## M-type TaLuO4
r2SCANh results
calculated least direct gap: 5.68 eV
density: 9.86 g/cm³
energy above competing phases: -61 meV/atom
experiment: TaLuO4 (phase not stated): density 9.75 g/cm³

## Ni4UP2 (space group P42/mnm)
GGA-PBEsol results
energy to lift an f electron into the empty bands, in the Hubbard-I limit: 2.8 eV

## ZrCl3 (space group Pmmn), element: Zr
r2SCAN+U (U by linear response) results
band gap by r2SCAN+U, with its own U and no V: 1.00 eV

## CaMgVN3 (space group Cc)
r²SCAN results
formation energy: -1.27 eV per atom

## Mn2NaAsS (space group I4mm)
r²SCAN results
density: 3.71 g/cm³
cohesive energy: 3.49 eV/atom

## KScO2 (space group R-3m)
r2SCAN+rVV10 results
magnetic moment: 0.00 μB per atom

## SrBeP4O12 (space group C2)
HSE results
volume: 15.6 Å³ per atom

## Zr2IBr3 (space group P3m1), gap: HSE06, wavelength: 589, thickness: 500
an independent-particle absorption spectrum (r2SCAN+rVV10, shifted to HSE06's gap) results
calculated height of the onset of absorption above the band gap: 0.92 eV
refractive index at 589 nm: 4.07
birefringence at 589 nm: 2.234

## NpRh2Sn (space group Fm-3m), compare: elements
LDA results
volume in LDA: 17.51 Å³ per atom
formation energy in LDA: -0.182 eV per atom
largest moment on an atom in LDA: 2.85 μB

## AuLi2Cl3 (space group R-3m)
HSE results
calculated least direct gap: 4.79 eV

## CoNi6O8 (space group Immm)
r²SCAN results
density: 6.32 g/cm³
energy above competing phases: 41 meV/atom
cohesive energy: 4.84 eV/atom

## ScICl3 (space group C2/m)
r2SCAN+rVV10 results
formation energy: -1.96 eV per atom

## cubic HfO2 (space group Fm-3m)
GGA-PBE results
density: 10.56 g/cm³
energy above competing phases: 94 meV/atom
cohesive energy: 7.59 eV/atom
experiment: density 10.43 g/cm³ (cubic); HfO2 (phase not stated): cohesive energy 7.815 eV per atom (heats of formation)

## AlTlSi2S6 (space group I4/mcm)
r2SCAN+rVV10, from the elastic constants results
longitudinal sound speed of a polycrystal: 3.55 km/s
shear sound speed of a polycrystal: 2.03 km/s
Debye temperature from the elastic constants: 209 K

## Mn3Ni3Li4O10 (space group P-1)
r2SCAN+rVV10 results
calculated least direct gap: 1.12 eV

## WFeBa2O6 (space group I4/mmm)
r2SCAN+U results
density: 7.44 g/cm³
energy above competing phases: -51 meV/atom